Calculated properties

Calculations on Y2ScRh3 [P4/mmm] with PET-MAD-S 1.6 (machine-learned potential) yield an elastic constant C44 of 41.92 GPa, a Poisson's ratio (Hill average) of 0.340, a longitudinal speed of sound in a polycrystal of 4.570 km/s, a transverse speed of sound in a polycrystal of 2.252 km/s and an elastic Debye temperature of 283.4 K.

With LDA, we obtain for MgMnSn4 [Fmmm] a density of states within about 0.4 eV of the Fermi level of 0.630 states/eV per atom and a largest spin moment on one atom of 2.407 μB.

Calculations on the (100) surface of SnGeSSe [Pmmn] (4.0 Å film) with r²SCAN (remark: doubtful: it includes the strain energy of another functional's geometry) yield a surface energy of 0.06 J/m².

With HSE12s, we obtain for the (10-10) surface of TaMo7 [R-3m] (5.1 Å film) a density of states within about 0.2 eV of the Fermi level of 0.722 states/eV per atom.

With HSE03, we obtain for a (110) film of MgMnAu2 (about 9 Å thick, with Al for the outermost Mg) a computed band gap of 0.00 eV.

Calculations on the (101) surface of CsRu2As2 [I4/mmm] (15.5 Å film) with GGA-PBEsol yield a surface energy of 1.17 J/m².

Calculations on Sc6PdSi2 [P-62m] with MS1 (remark: doubtful: it includes the strain energy of another functional's geometry) yield a formation energy of -0.57 eV per atom.

Calculations on CdSb2 [P-3m1] with r²SCAN yield a volume of 28.2 Å³ per atom.

Calculations on a Nb_Rh^0 center in ScNbRuRh [F-43m] (32-atom supercell, elemental reference states) with LDA (remark: doubtful: it includes the strain energy of another functional's geometry) yield a formation energy of 0.54 eV.

With GGA-PBEsol, we obtain for the (110) surface of Ba2CaFeO6 [Fm-3m] (8.7 Å film) a surface energy of 1.12 J/m².

Calculations on monoclinic V6C5 [C2/m] with vdW-DF-C09 yield a density of states within about 0.4 eV of the Fermi level of 0.476 states/eV per atom.

With HSE03, we obtain for AgZnGa [P3m1] a density of states within about 0.4 eV of the Fermi level of 0.309 states/eV per atom.

Calculations on Cr3CN [Cmcm] with AM05 yield a density of states within about 0.4 eV of the Fermi level of 0.845 states/eV per atom.

With r2SCAN+SOC, we obtain for a neutral F vacancy (site 1 of 2) in Fr2KCdF6 [I4/m] (30-atom cell, from the pure elements) (remark: doubtful: it includes the strain energy of another functional's geometry) a formation energy of 0.72 eV.

Calculations on a Mo_V center in V3S4 [P63/m] (1 out of 12) with HSE yield a density of states within about 0.4 eV of the Fermi level of 0.181 states/eV per atom.

With GGA-PBEsol, we obtain for Ti2Rh3Cu [P-3m1] (remark: without LO-TO splitting) a highest zone-center phonon of 285 cm⁻¹.

With AM05, we obtain for an Al_Ga^0 center in CoGa2Al6 [P31m] (periodic cell with 54 atoms) a density of states within about 0.4 eV of the Fermi level of 0.289 states/eV per atom.

With LDA, we obtain for a free-standing 2D crystal of MoSeTe [P63mc] (2-layer stack) (remark: doubtful) an ionization energy of 5.75 eV.

With HSE, we obtain for a Sn_Al center in Mg6ZnAl [P-6m2] (1 out of 6) (remark: doubtful: it includes the strain energy of another functional's geometry) a substitution energy of -0.36 eV.

With MACE-MPA-0 (machine-learned potential), we obtain for a (100)-oriented surface of Ca2ScCu9 [C2/m] (8.2 Å thick layer) a surface energy of 0.90 J/m².

With GGA-PBEsol, we obtain for a Sb_Se center in a sheet of HgTeSe2 (1 out of 24) a substitution energy of 1.05 eV.

Calculations on a Zn_W center in χ-WCo3 (25% Zn substitution) with r²SCAN yield a density of states within about 0.4 eV of the Fermi level of 0.765 states/eV per atom, a spin polarisation near the Fermi level of -36.32 %, a net spin moment of the cell of 10.56 μB and a largest spin moment on one atom of 1.509 μB.

With GGA-PBEsol, we obtain for a Mo_Ta^0 center in TaNbMoRh [F-43m] (periodic cell with 32 atoms) a density of states within about 0.4 eV of the Fermi level of 0.862 states/eV per atom.

With HSE, we obtain for a Pb_As center in SrFe2PAs [I4mm] (1 out of 5) a substitution energy of 2.65 eV.

With GGA-PBEsol, we obtain for a (110)-oriented surface of VIrCoAl [F-43m] (8.3 Å thick layer) a mean distance to the nearest neighbour of 2.444 Å, a distance between the film's outermost nuclei of 6.568 Å and a shortest distance between two atoms of 2.318 Å.

Calculations on TiPtSe3Te [Cm] with BEEF-vdW yield a computed band gap of 0.00 eV.

With r²SCAN, we obtain for a (100)-oriented surface of CdHg2Te3 [I-4m2] (6.9 Å thick layer) a mean distance to the nearest neighbour of 2.795 Å, a distance between the film's outermost nuclei of 5.069 Å and a shortest distance between two atoms of 2.783 Å.

With HSE, we obtain for In2Ga2ZnCuO8 [Pm] a largest spin moment on one atom of 0.775 μB.

With HSE, we obtain for a (100)-oriented surface of MgZn2S3 [Cmc21] (17.4 Å thick layer) a surface energy of 0.42 J/m².

Calculations on a (010)-oriented surface of NiBi3 [Pnma] (10.2 Å thick layer) with HISS yield a density of states within about 0.2 eV of the Fermi level of 0.242 states/eV per atom.

Calculations on a Pt_Pd center (next to 4 In, 6 Pd and 4 Zn) in Pd3ZnIn2 [P4/mmm] (1 out of 12) with GGA-PBEsol yield a density of states within about 0.4 eV of the Fermi level of 0.377 states/eV per atom.

Calculations on Ti2HfIr2CoGa2 [P-4m2] with r²SCAN yield a density of states within about 0.4 eV of the Fermi level of 0.679 states/eV per atom.